First-principles data

At the HSE06 + spin-orbit coupling level, hole carriers in alpha-BaHf(PO4)2 shows a peak τ-scaled power factor σS²/τ at 300 K of 16 ×10¹⁰ W/(m K² s), a peak τ-scaled power factor σS²/τ at 600 K of 26 ×10¹⁰ W/(m K² s) and a peak τ-scaled power factor σS²/τ at 900 K of 29 ×10¹⁰ W/(m K² s). According to r2SCAN + spin-orbit coupling, CB electrons in ordered Mg0.5Cd0.5Se [#160] has a peak τ-scaled power factor σS²/τ at 300 K of 1.6 ×10¹⁰ W/(m K² s), a peak τ-scaled power factor σS²/τ at 600 K of 4.4 ×10¹⁰ W/(m K² s) and a peak τ-scaled power factor σS²/τ at 900 K of 7.9 ×10¹⁰ W/(m K² s). According to r2SCAN + spin-orbit coupling, CB electrons in La2Ti3O9 [#2] has a peak τ-scaled power factor σS²/τ at 300 K of 9.9 ×10¹⁰ W/(m K² s), a peak τ-scaled power factor σS²/τ at 600 K of 14 ×10¹⁰ W/(m K² s) and a peak τ-scaled power factor σS²/τ at 900 K of 16 ×10¹⁰ W/(m K² s). At the r2SCAN + spin-orbit coupling level, CB electrons in Bi3SbSe6 [#11] (remark: The undoped crystal's own electrons and holes change the coefficient by 10 μV/K or more up to 10¹⁸ per cm³ at 600 K and up to 10¹⁹ at 900 K, and the second set's often at heavier doping and lower temperature too. Those values hang on the gap, and on giving electrons and holes the same relaxation time. r2SCAN usually makes a gap too narrow. HSE06 gives these bands a gap of 0.86 eV) shows a peak τ-scaled power factor σS²/τ at 300 K of 6.0 ×10¹⁰ W/(m K² s), a peak τ-scaled power factor σS²/τ at 600 K of 10 ×10¹⁰ W/(m K² s) and a peak τ-scaled power factor σS²/τ at 900 K of 14 ×10¹⁰ W/(m K² s). At the HSE06 + spin-orbit coupling level, hole carriers in KSbB2O6 [#9] shows a peak τ-scaled power factor σS²/τ at 300 K of 9.5 ×10¹⁰ W/(m K² s), a peak τ-scaled power factor σS²/τ at 600 K of 12 ×10¹⁰ W/(m K² s) and a peak τ-scaled power factor σS²/τ at 900 K of 12 ×10¹⁰ W/(m K² s). At the r2SCAN + spin-orbit coupling level, electrons in SrP2O6 [P21/c] shows a peak τ-scaled power factor σS²/τ at 300 K of 3.0 ×10¹⁰ W/(m K² s), a peak τ-scaled power factor σS²/τ at 600 K of 8.6 ×10¹⁰ W/(m K² s) and a peak τ-scaled power factor σS²/τ at 900 K of 16 ×10¹⁰ W/(m K² s). According to HSE06 + spin-orbit coupling, hole carriers in KAuF6 [#166] (remark: The holes are so heavy that they may hop rather than move in bands, which the calculation assumes) has a peak τ-scaled power factor σS²/τ at 300 K of 7.3 ×10¹⁰ W/(m K² s), a peak τ-scaled power factor σS²/τ at 600 K of 5.0 ×10¹⁰ W/(m K² s) and a peak τ-scaled power factor σS²/τ at 900 K of 3.7 ×10¹⁰ W/(m K² s). At the HSE06 + spin-orbit coupling level, hole carriers in ordered In0.5Ga1.5O3 [#8] shows a peak τ-scaled power factor σS²/τ at 300 K of 22 ×10¹⁰ W/(m K² s), a peak τ-scaled power factor σS²/τ at 600 K of 35 ×10¹⁰ W/(m K² s) and a peak τ-scaled power factor σS²/τ at 900 K of 45 ×10¹⁰ W/(m K² s). According to HSE06 + spin-orbit coupling, CB electrons in Ca2AsPO7 [#8] has a peak τ-scaled power factor σS²/τ at 300 K of 3.0 ×10¹⁰ W/(m K² s), a peak τ-scaled power factor σS²/τ at 600 K of 8.3 ×10¹⁰ W/(m K² s) and a peak τ-scaled power factor σS²/τ at 900 K of 14 ×10¹⁰ W/(m K² s). According to r2SCAN + spin-orbit coupling, hole carriers in BiSiTe3 [#148] (remark: The undoped crystal's own electrons and holes change the coefficient by 10 μV/K or more up to 10¹⁹ per cm³ at 600 K and up to 10¹⁹ at 900 K, and the second set's often at heavier doping and lower temperature too. Those values, of which some even have their sign reversed, hang on the gap, and on giving electrons and holes the same relaxation time. r2SCAN usually makes a gap too narrow. HSE06 gives these bands a gap of 0.39 eV) has a (S²σ/τ)_max at T = 300 K subject to abs(S) ≥ 100 μV/K of 5.0 ×10¹⁰ W/(m K² s). At the r2SCAN + spin-orbit coupling level, electrons in NbSbO4 [Pnna] shows a peak τ-scaled power factor σS²/τ at 300 K of 10 ×10¹⁰ W/(m K² s), a peak τ-scaled power factor σS²/τ at 600 K of 24 ×10¹⁰ W/(m K² s) and a peak τ-scaled power factor σS²/τ at 900 K of 36 ×10¹⁰ W/(m K² s). According to HSE06 + spin-orbit coupling, CB electrons in Al2S3 [#167] has a peak τ-scaled power factor σS²/τ at 300 K of 5.9 ×10¹⁰ W/(m K² s), a peak τ-scaled power factor σS²/τ at 600 K of 24 ×10¹⁰ W/(m K² s) and a peak τ-scaled power factor σS²/τ at 900 K of 46 ×10¹⁰ W/(m K² s).